Simulation summary

1. InTa₃ in P4/mmm, No. 123: PET-OMat-S (machine-learned potential) bulk modulus B 150 GPa
2. AsC₂InV₄ in P6̄m2, No. 187, Cr_V (site 2 of 2), 1 in 16: SevenNet-0 (machine-learned potential) substitution energy E_sub 0.67 eV
3. AgHfPd₂(110) surface in P4/mmm, No. 123, 12.0 Å film: HSE06 hybrid DFT electronic DOS in a window of about ±0.2 eV centered on the Fermi energy 0.327 states/eV per atom
4. BaBiIrO₆Sr in P1, No. 1: HSEsol maximum local spin moment 1.003 μ_B
5. Ag₄Al₃La₂Zn in C222, No. 21, Ge_Al (4-fold site), 1 in 9: r2SCAN+D3(BJ)-ATM+SOC electronic DOS in a window of about ±0.4 eV centered on the Fermi energy 0.581 states/eV per atom
6. CaGePPdRh in C2, No. 5: DFT (PBEsol) electronic DOS in a window of about ±0.4 eV centered on the Fermi energy 0.576 states/eV per atom, alloy formation enthalpy from the I4mm parent compounds CaRh₂GeP and CaPd₂GeP 36.44 meV atom⁻¹
7. Sn₃ZnZr₅ in P6₃/mcm, No. 193, Al_Zn, 1 in 4: DFT (PBEsol) electronic DOS in a window of about ±0.4 eV centered on the Fermi energy 0.685 states/eV per atom
8. AgAuMgY, (110) slab, about 7 Å thick, with Hg for the outermost Ag: DFT-LDA work function Φ 3.07 eV
9. Ru₂Ta(001) surface in I4₁/amd, No. 141, 18.0 Å film: r2SCAN+SOC electronic DOS in a window of about ±0.2 eV centered on the Fermi energy 0.892 states/eV per atom
10. Pt2Cu3 in P42/m: r2SCAN meta-GGA lattice parameter a 5.837 Å, c 3.844 Å
11. Ge₃Zr₅ in P6₃/mcm, No. 193, Si_Ge, 1 in 12: r2SCAN meta-GGA substitution energy E_sub 0.01 eV
12. Ge₃Ru₄V in I4/mmm, No. 139, neutral antisite vanadium on the Ru sublattice, 32-atom cell, from the pure elements: DFT (PBEsol) defect formation energy -0.12 eV
13. Se₆TaZr₂ in R3̄, No. 148, two-dimensional structure, 2 layers: r2SCAN+D3(BJ) cleavage energy 0.42 J/m²
14. CdMgS₂(010) surface in Pna2₁, No. 33, 12.2 Å film: TPSS CBM depth below vacuum 3.64 eV
15. CaPtZn₃(110) surface in Cmcm, No. 63, 20.5 Å film: DFT (PBEsol) work function Φ 4.01 eV
16. Co₂Ni, (001) slab, about 10 Å thick ({100} on the underlying cubic axes), with Fe for the outermost Co: r2SCAN meta-GGA work function Φ 4.59 eV
17. CaNRh in P4/mmm, No. 123: DFT (PBEsol) cell volume per atom 15.7 Å^3/atom
18. I₂RbTl in R3m, No. 160, Cd_Tl, 1 in 7: r2SCAN meta-GGA calculated largest Eg near the Fermi energy 1.646 eV, calculated E_gap (HOMO-LUMO) 0.634 eV
19. S₁₀Sn₃V₂ in C2/m, No. 12, two-dimensional structure, 2 layers: r2SCAN meta-GGA CBM depth below vacuum 6.33 eV
20. Ca3Mg2Au3 in P-31m, neutral Ca-on-Au antisite, 48-atom cell: DFT-LDA electronic DOS in a window of about ±0.4 eV centered on the Fermi energy 0.555 states/eV per atom
21. GeSiC in I-4m2, (100) surface, 5.0 Å film: HSE06 hybrid DFT calculated band gap 0.00 eV
22. BaCd(110) surface in Pm3̄m, No. 221, 14.7 Å film: PET-MAD-S 1.6 (machine-learned potential) γ_surf 0.44 J/m²
23. AuIr₂Mg₃Y₃, (101̄0) slab, about 13 Å thick (on the ordered crystal's own axes), with La for the outermost Y: HSE06 hybrid DFT work function Φ 2.40 eV
24. HgSe₃Zn₂(010) surface in Cc, No. 9, 6.2 Å film: HSE06 hybrid DFT calculated direct gap Eg,dir 2.278 eV